First-principles data

Formula & Symmetry & Theory & Remark & Result \\
\hline
Sc₅FeS₆ & P3̄1m & r2SCAN & not the ground state & second-order elastic constant C13 79.91 GPa; second-order elastic constant C33 191.6 GPa; second-order elastic constant C44 77.03 GPa; highest spin magnetic moment among all atomic sites 2.850 Bohr magnetons; polycrystalline Poisson's ratio ν (Hill average) 0.255; v_L (polycrystal) 6.913 km s⁻¹ \\
BaInAlTe₄ & P4/nbm & PBEsol & - & second-order elastic constant C13 13.08 GPa; second-order elastic constant C33 52.96 GPa; second-order elastic constant C44 11.39 GPa; polycrystalline Poisson's ratio ν (Hill average) 0.269; v_L (polycrystal) 2.753 km s⁻¹; transverse acoustic velocity v_T in polycrystalline form 1.548 km s⁻¹ \\
LiSr2CuAs2 & P-6m2 & PBEsol & - & second-order elastic constant C13 27.34 GPa; second-order elastic constant C33 76.51 GPa; second-order elastic constant C44 38.42 GPa; polycrystalline Poisson's ratio ν (Hill average) 0.195; v_L (polycrystal) 4.678 km s⁻¹; transverse acoustic velocity v_T in polycrystalline form 2.880 km s⁻¹ \\
Ba₃STe₂ & I4/mmm & PBEsol & - & second-order elastic constant C13 10.83 GPa; second-order elastic constant C33 86.38 GPa; second-order elastic constant C44 12.60 GPa; polycrystalline Poisson's ratio ν (Hill average) 0.263; v_L (polycrystal) 3.499 km s⁻¹; transverse acoustic velocity v_T in polycrystalline form 1.986 km s⁻¹ \\
Ca₄N₂HI & R3̄m & LDA & - & second-order elastic constant C13 28.30 GPa; second-order elastic constant C33 93.04 GPa; second-order elastic constant C44 33.05 GPa; polycrystalline Poisson's ratio ν (Hill average) 0.230; v_L (polycrystal) 5.660 km s⁻¹; transverse acoustic velocity v_T in polycrystalline form 3.353 km s⁻¹ \\
BeCdSn₂As₄ & I4̄ & r2SCAN & - & second-order elastic constant C13 45.84 GPa; second-order elastic constant C33 95.78 GPa; second-order elastic constant C44 44.14 GPa; polycrystalline Poisson's ratio ν (Hill average) 0.266; v_L (polycrystal) 4.441 km s⁻¹; transverse acoustic velocity v_T in polycrystalline form 2.509 km s⁻¹ \\
MgCd₄Se₅ & R3m & PBEsol & - & second-order elastic constant C13 35.97 GPa; second-order elastic constant C33 79.84 GPa; second-order elastic constant C44 13.25 GPa; polycrystalline Poisson's ratio ν (Hill average) 0.364; v_L (polycrystal) 3.703 km s⁻¹; transverse acoustic velocity v_T in polycrystalline form 1.715 km s⁻¹ \\
CsInTe₂ & I4̄m2 & PBEsol & - & second-order elastic constant C13 15.26 GPa; second-order elastic constant C33 31.74 GPa; second-order elastic constant C44 13.13 GPa; polycrystalline Poisson's ratio ν (Hill average) 0.270; v_L (polycrystal) 2.700 km s⁻¹; transverse acoustic velocity v_T in polycrystalline form 1.515 km s⁻¹ \\
Mn5Ge & P-3m1 & HSE06 & - & second-order elastic constant C13 15.95 GPa; second-order elastic constant C33 135.9 GPa; second-order elastic constant C44 23.94 GPa; highest spin magnetic moment among all atomic sites 4.209 Bohr magnetons; polycrystalline Poisson's ratio ν (Hill average) 0.283; v_L (polycrystal) 4.130 km s⁻¹ \\
SrZrO₂S & P4mm & PBEsol & - & second-order elastic constant C13 74.52 GPa; second-order elastic constant C33 87.19 GPa; second-order elastic constant C44 30.42 GPa; polycrystalline Poisson's ratio ν (Hill average) 0.312; v_L (polycrystal) 5.735 km s⁻¹; transverse acoustic velocity v_T in polycrystalline form 2.997 km s⁻¹ \\
MoVIr₂ & P4/mmm & PBEsol & - & second-order elastic constant C13 245.2 GPa; second-order elastic constant C33 478.4 GPa; second-order elastic constant C44 198.0 GPa; direction-averaged Drude plasma frequency 7.245 eV; bare in-plane plasma frequency ω_p,ab 7.689 eV; unscreened plasma frequency along c 6.262 eV \\
NbRh2Hg & I4/mmm & PBEsol & - & second-order elastic constant C13 197.2 GPa; second-order elastic constant C33 321.0 GPa; second-order elastic constant C44 114.4 GPa; polycrystalline Poisson's ratio ν (Hill average) 0.330; v_L (polycrystal) 5.091 km s⁻¹; transverse acoustic velocity v_T in polycrystalline form 2.564 km s⁻¹ \\